DFT results

crystal	case	method	remark	result
AlN(0001), with OH on three in four of the top Al atoms and H2O on the rest	O atom (bonded to Mo; accepting 2 H bonds from O; one of 2 alike) of intact adsorbed MoO2Cl2, coverage 1.00 per nm²	r2SCAN+rVV10	the slab has an unscreened polarization field; the surface is metastable, as it has a lower form	O-Mo bond distance 1.71 Å; length of the shortest hydrogen bond accepted from O (H to acceptor) 1.75 Å; perpendicular height above the outermost heavy atom of the adsorbate-free substrate 1.6 Å
OH-terminated m-HfO<sub>2</sub>(-111) (terminal OH: 2.3 nm⁻², bridging OH: 2.3 nm⁻²)	surface O atom (bonded to Mo of the adsorbate; accepting an H bond from O; 0.9 Å above the adsorbate-free surface's top heavy atom) beside the adsorbed product of the step O-MoCl4* + H2O → O-MoCl3(OH)* + HCl (earlier: MoCl5 binds at O-H and loses Cl as HCl), 0.76 nm⁻² coverage	r2SCAN+rVV10	the product may have lower forms	O(surface)-Mo(adsorbate) bond distance 1.69 Å; length of the hydrogen bond accepted from oxygen, measured between H and the acceptor 1.87 Å